{"compound": "Sr₃PtSn₃", "space_group": "P1̄", "system": "Sb on the Sn site (SbSn) (next to 1 Pt and 1 Sn), 1 out of 12", "method": "DFT-HSE06", "density of states N(E) averaged over approximately EF ± 0.4 eV [states/eV per atom]": 0.323}
{"compound": "BaRu₂BP", "space_group": "I4mm", "method": "DFT-HSE06", "density of states N(E) averaged over approximately EF ± 0.4 eV [states/eV per atom]": 0.196}
{"compound": "Mg2IrAl3", "space_group": "P63/mmc", "method": "DFT (LDA)", "density of states N(E) averaged over approximately EF ± 0.4 eV [states/eV per atom]": 0.395}
{"compound": "Mo₃ReS₆Te₂", "space_group": "Pmm2", "system": "neutral S-site vacancy (VS) (site 3 of 3), supercell of 24 atoms", "method": "DFT-r2SCAN", "density of states N(E) averaged over approximately EF ± 0.4 eV [states/eV per atom]": 0.324}
{"compound": "MgAu₄CuAl₂", "space_group": "R3̄m", "system": "neutral O at an interstitial site (Oᵢ), supercell of 32 atoms", "method": "TASK", "density of states N(E) averaged over approximately EF ± 0.4 eV [states/eV per atom]": 0.239}
{"compound": "Ca₂Ir₃Si", "space_group": "R3̄m", "system": "neutral Ca-site vacancy (VCa), supercell of 24 atoms", "method": "vdW-DF", "density of states N(E) averaged over approximately EF ± 0.4 eV [states/eV per atom]": 0.749}
{"compound": "NbCu₂Al", "space_group": "P4/mmm", "method": "BEEF-vdW", "density of states N(E) averaged over approximately EF ± 0.4 eV [states/eV per atom]": 0.553}
{"compound": "HfTiTe4", "space_group": "P2/m", "system": "Lu substituting for Hf, 1 in 4", "method": "optB88-vdW", "density of states N(E) averaged over approximately EF ± 0.4 eV [states/eV per atom]": 0.383}